First-principles data

formula	space group	case	functional	result
ordered Hf0.5Zr0.5N	#166	-	GGA-PBEsol	phonon-limited resistivity at 300 K along the best direction 12.06 μΩ cm; ratio of the highest to the lowest resistivity by direction 1.18; phonon-limited resistivity at 77 K by Ziman's formula 1.29 μΩ cm; rise of the phonon-limited resistivity with temperature at 300 K 0.427 % per K; Drude lifetime of the electrons at 300 K 5.7 fs; plasma energy in PBEsol 8.23 eV
Al3Ni2Tb	#191	-	r²SCAN	phonon-limited resistivity at 300 K along the best direction 13.19 μΩ cm; ratio of the highest to the lowest resistivity by direction 1.94; phonon-limited resistivity at 77 K by Ziman's formula in r2SCAN 2.98 μΩ cm; rise of the phonon-limited resistivity with temperature at 300 K in r2SCAN 0.368 % per K; Drude lifetime of the electrons at 300 K in r2SCAN 11.5 fs; plasma energy in r2SCAN 4.68 eV
Ti4CsGe4Te4	#65	-	GGA-PBEsol	phonon-limited resistivity at 300 K along the best direction 17.52 μΩ cm; ratio of the highest to the lowest resistivity by direction 52.61; phonon-limited resistivity at 77 K by Ziman's formula 3.31 μΩ cm; rise of the phonon-limited resistivity with temperature at 300 K 0.378 % per K; Drude lifetime of the electrons at 300 K 26.8 fs; plasma energy in PBEsol 2.65 eV
YHF	P4/nmm	spin-orbit: if heavy	r²SCAN	phonon-limited resistivity at 300 K along the best direction 19.81 μΩ cm; ratio of the highest to the lowest resistivity by direction 79.72; phonon-limited resistivity at 77 K by Ziman's formula in r2SCAN, with any correction for spin-orbit coupling 4.01 μΩ cm; rise of the phonon-limited resistivity with temperature at 300 K in r2SCAN, with any correction for spin-orbit coupling 0.397 % per K; Drude lifetime of the electrons at 300 K in r2SCAN, with any correction for spin-orbit coupling 11.8 fs; plasma energy in r2SCAN, with any correction for spin-orbit coupling 3.74 eV
Ag5Zr2B2	#164	spin-orbit: if heavy	r²SCAN	phonon-limited resistivity at 300 K along the best direction 11.95 μΩ cm; ratio of the highest to the lowest resistivity by direction 5.93; phonon-limited resistivity at 77 K by Ziman's formula in r2SCAN, with any correction for spin-orbit coupling 2.89 μΩ cm; rise of the phonon-limited resistivity with temperature at 300 K in r2SCAN, with any correction for spin-orbit coupling 0.366 % per K; Drude lifetime of the electrons at 300 K in r2SCAN, with any correction for spin-orbit coupling 15.8 fs; plasma energy in r2SCAN, with any correction for spin-orbit coupling 4.32 eV
Ca2Na2N	#164	spin-orbit: if heavy	r²SCAN	phonon-limited resistivity at 300 K along the best direction 4.33 μΩ cm; ratio of the highest to the lowest resistivity by direction 354.64; phonon-limited resistivity at 77 K by Ziman's formula in r2SCAN, with any correction for spin-orbit coupling 1.06 μΩ cm; rise of the phonon-limited resistivity with temperature at 300 K in r2SCAN, with any correction for spin-orbit coupling 0.368 % per K; Drude lifetime of the electrons at 300 K in r2SCAN, with any correction for spin-orbit coupling 45.9 fs; plasma energy in r2SCAN, with any correction for spin-orbit coupling 4.05 eV
ZrHfO	#14	-	r²SCAN	phonon-limited resistivity at 300 K along the best direction 30.80 μΩ cm
FeCo2	P-3m1	-	GGA-PBEsol	phonon-limited resistivity at 300 K along the best direction 4.91 μΩ cm; mean spin polarisation of a current that phonons alone scatter 80 %; size of the mean spin polarisation of a current that phonons alone scatter 80 %; largest spin polarisation along any direction of a current that phonons alone scatter 88 %
Sc2ZnGa3Al9Si	Pmmm	-	r²SCAN	phonon-limited resistivity at 300 K along the best direction 10.60 μΩ cm; ratio of the highest to the lowest resistivity by direction 1.89; phonon-limited resistivity at 77 K by Ziman's formula in r2SCAN 1.55 μΩ cm; rise of the phonon-limited resistivity with temperature at 300 K in r2SCAN 0.382 % per K; Drude lifetime of the electrons at 300 K in r2SCAN 9.8 fs; plasma energy in r2SCAN 6.30 eV
CsIn2SbAs	Pmmn	-	GGA-PBEsol	phonon-limited resistivity at 300 K along the best direction 20.23 μΩ cm; ratio of the highest to the lowest resistivity by direction 57.35; phonon-limited resistivity at 77 K by Ziman's formula 9.25 μΩ cm; rise of the phonon-limited resistivity with temperature at 300 K 0.340 % per K; Drude lifetime of the electrons at 300 K 9.4 fs; plasma energy in PBEsol 3.56 eV
Ti5LiC4O2	#164	-	GGA-PBEsol	phonon-limited resistivity at 300 K along the best direction 10.27 μΩ cm; ratio of the highest to the lowest resistivity by direction 65.18; phonon-limited resistivity at 77 K by Ziman's formula 0.60 μΩ cm; rise of the phonon-limited resistivity with temperature at 300 K 0.532 % per K; Drude lifetime of the electrons at 300 K 31.5 fs; plasma energy in PBEsol 3.19 eV
ordered MoGa0.75Al4.25	#150	-	GGA-PBEsol	phonon-limited resistivity at 300 K along the best direction 12.18 μΩ cm; ratio of the highest to the lowest resistivity by direction 1.56; phonon-limited resistivity at 77 K by Ziman's formula 1.32 μΩ cm; rise of the phonon-limited resistivity with temperature at 300 K 0.400 % per K; Drude lifetime of the electrons at 300 K 25.8 fs; plasma energy in PBEsol 3.71 eV
ordered Hf0.5Ti0.5BeSi	#164	-	r²SCAN	phonon-limited resistivity at 300 K along the best direction 14.64 μΩ cm; ratio of the highest to the lowest resistivity by direction 1.34; phonon-limited resistivity at 77 K by Ziman's formula in r2SCAN 1.46 μΩ cm; rise of the phonon-limited resistivity with temperature at 300 K in r2SCAN 0.432 % per K; Drude lifetime of the electrons at 300 K in r2SCAN 37.3 fs; plasma energy in r2SCAN 2.87 eV
Al3CuSr	#107	-	GGA-PBEsol	phonon-limited resistivity at 300 K along the best direction 10.44 μΩ cm; ratio of the highest to the lowest resistivity by direction 1.09; phonon-limited resistivity at 77 K by Ziman's formula 1.41 μΩ cm; rise of the phonon-limited resistivity with temperature at 300 K 0.378 % per K; Drude lifetime of the electrons at 300 K 14.4 fs; plasma energy in PBEsol 5.62 eV
Ga2Zr	#65	-	r²SCAN	phonon-limited resistivity at 300 K along the best direction 16.70 μΩ cm; ratio of the highest to the lowest resistivity by direction 1.77; phonon-limited resistivity at 77 K by Ziman's formula in r2SCAN 3.17 μΩ cm; rise of the phonon-limited resistivity with temperature at 300 K in r2SCAN 0.362 % per K; Drude lifetime of the electrons at 300 K in r2SCAN 13.6 fs; plasma energy in r2SCAN 4.20 eV
SnLa2Te7	#65	-	GGA-PBEsol	phonon-limited resistivity at 300 K along the best direction 26.36 μΩ cm; ratio of the highest to the lowest resistivity by direction 52.30; phonon-limited resistivity at 77 K by Ziman's formula 8.62 μΩ cm; rise of the phonon-limited resistivity with temperature at 300 K 0.341 % per K; Drude lifetime of the electrons at 300 K 4.7 fs; plasma energy in PBEsol 5.14 eV